[PET-OMat-S (machine-learned potential)] GaFe₃O₆ [R3]: B0 = 188 GPa
[MACE-MPA-0 (machine-learned potential)] Ni₂CuZn₃ [P4/mmm]: B0 = 132 GPa
[PET-OMat-S (machine-learned potential)] Si2GeC [P-4m2]: B0 = 113 GPa
[SevenNet-0+D3(BJ) (machine-learned potential)] LaY₅Nb₂O₁₄ [C2/m]: B0 = 137 GPa